{"formula": "tetragonal Ge₇Si", "sg": "P4̄m2", "xc": "DFT (LDA)", "computed smallest direct gap [eV]": 0.396}
{"formula": "rhombohedral AlB₃GaN₅", "sg": "R3m", "case": "+1.5% biaxial strain in the (0001) plane, other dimensions held", "xc": "HSEsol", "computed smallest direct gap [eV]": 5.021, "energy relative to the unstrained cell [meV/atom]": 7.419, "mean in-plane stress, positive in tension [GPa]": 9.974}
{"formula": "tetragonal AlGeMn₂", "sg": "I4mm", "case": "+1% uniaxial strain along [110]", "xc": "HSEsol", "computed band gap [eV]": 0.0}
{"formula": "monoclinic HLiSn", "sg": "P2₁/m", "xc": "DFT (r2SCAN)", "density [g/cm³]": 4.088, "mean distance to the nearest neighbour [Å]": 1.891, "lattice constant a [Å]": 4.677, "lattice constant b [Å]": 4.397, "lattice constant c [Å]": 5.374, "β of the conventional cell [°]": 111.4}
{"formula": "hexagonal LiPSn", "sg": "P6₃mc", "case": "on the lattice of LiZnP", "xc": "LAK", "remark": "doubtful", "density of states within about 0.2 eV of the Fermi level [states/eV per atom]": 0.357}
{"formula": "tetragonal Cu₂IrTi", "sg": "P4/mmm", "xc": "rMS-RPBEl", "density of states within about 0.2 eV of the Fermi level [states/eV per atom]": 0.833, "mean Fermi velocity [10⁵ m/s]": 2.792}
{"formula": "tetragonal Cu₂HgPbTe₄", "sg": "I4̄2m", "xc": "mTASK", "density of states within about 0.2 eV of the Fermi level [states/eV per atom]": 0.203}
{"formula": "monoclinic digallium trisulfide", "case": "-1.2% biaxial strain in the (001) plane", "experiment": "unstrained Ga2S3 (γ, F-43m): electronic permittivity = 5.8 (298 K, infrared reflectivity)", "xc": "DFT-PBEsol", "lowest optical phonon at the zone centre (negative if imaginary) [cm⁻¹]": 67.60, "mean electronic relative permittivity": 6.422, "long-wavelength refractive index (mean over directions)": 2.534}
{"formula": "MgGa2Se4", "sg": "R-3m", "xc": "rev-vdW-DF2", "remark": "without LO-TO splitting", "highest zone-center phonon [cm-1]": 310}
{"formula": "rhombohedral AlAsGa₄Sb₄", "sg": "R3m", "xc": "DFT-PBEsol", "density of states within about 0.2 eV of the Fermi level [states/eV per atom]": 0.034, "shear modulus (Hill average) [GPa]": 31.29, "Young's modulus (Hill average) [GPa]": 78.78, "elastic constant C11 [GPa]": 100.1, "elastic constant C12 [GPa]": 34.04, "elastic constant C13 [GPa]": 27.97}
{"formula": "rock-salt BaO", "sg": "Fm-3m", "experiment": "transverse speed of sound = 2.476 km/s (rock salt, 296 K, adiabatic, Hill average of single-crystal constants, ultrasonic pulse), Debye temperature = 370 K (rock salt, calorimetric, from very high temperature heat capacity)", "xc": "DFT-PBEsol", "transverse speed of sound in a polycrystal [km/s]": 2.473, "elastic Debye temperature [K]": 299.3}
{"formula": "Zn2Ge2P3Sb", "sg": "C2", "xc": "DFT-PBEsol", "transverse speed of sound in a polycrystal [km/s]": 3.037, "elastic Debye temperature [K]": 360.9}
{"formula": "tetragonal InNaTe₂", "sg": "I4̄2d", "xc": "DFT (r2SCAN)", "hole mass (harmonic mean over directions) [m_e]": 0.472}
{"formula": "YAlN2", "sg": "P3m1", "case": "-1% biaxial strain in the (10-10) plane", "xc": "DFT (r2SCAN)", "energy relative to the unstrained cell [meV/atom]": 2.101, "mean in-plane stress, positive in tension [GPa]": -2.230}
{"formula": "tetragonal titanium(IV) selenide", "sg": "P4₂/mnm", "xc": "hybrid DFT (HSE06)", "remark": "without LO-TO splitting", "highest zone-center phonon [cm-1]": 331}
{"formula": "orthorhombic PtRb₂Se₂", "sg": "Immm", "case": "+3.6% biaxial strain in the (100) plane, other dimensions held", "xc": "B3LYP", "computed smallest direct gap [eV]": 2.825, "energy relative to the unstrained cell [meV/atom]": 12.68, "mean in-plane stress, positive in tension [GPa]": 1.647}